First-principles data

Q: What does LDA give for a neutral vacancy on the Mn sublattice (V_Mn) in MnTe4Ti in P-3m1 (24 atoms per supercell)?
A: The mean density of states in a window of roughly ±0.4 eV centred on EF is 0.658 states/eV per atom, the spin polarization ratio near the Fermi energy is 0.51 %, the net magnetic moment of the simulation cell (spin only) is 6.842 Bohr magnetons and the largest atomic spin magnetic moment is 2.733 Bohr magnetons.

Q: What does HSE03 give for Ga2Mg3Pd3 in Cmcm?
A: The mean density of states in a window of roughly ±0.4 eV centred on EF is 0.307 states/eV per atom.

Q: What does r²SCAN give for Co2PtRh in P4/mmm?
A: The mean density of states in a window of roughly ±0.4 eV centred on EF is 0.847 states/eV per atom, the spin polarization ratio near the Fermi energy is -55.18 % and the largest atomic spin magnetic moment is 2.197 Bohr magnetons.

Q: What does BLYP give for SrMgCu2Si2 in P-3m1?
A: The mean density of states in a window of roughly ±0.4 eV centred on EF is 0.401 states/eV per atom.

Task: estimate the BEEF-vdW result for a neutral Ag-on-Ga antisite defect (Ag_Ga) in AgCu2GaS4 in Pmn2_1 (32 atoms per supercell).
Answer: mean density of states in a window of roughly ±0.4 eV centred on EF 0.698 states/eV per atom

Task: estimate the HSE06 result for substitutional Bi on the Sn site (Bi_Sn) in C3GeSi3Sn in Pm (on 1 of 4 sublattice sites).
Answer: mean density of states in a window of roughly ±0.4 eV centred on EF 0.051 states/eV per atom

Q: What does HSE06 give for a neutral Pt-on-Ta antisite defect (Pt_Ta) in PtTa in P4/nmm (32 atoms per supercell)?
A: The mean density of states in a window of roughly ±0.4 eV centred on EF is 0.452 states/eV per atom.

Q: What does mBEEF give for SnTe2Y3 in Immm?
A: The mean density of states in a window of roughly ±0.4 eV centred on EF is 0.328 states/eV per atom.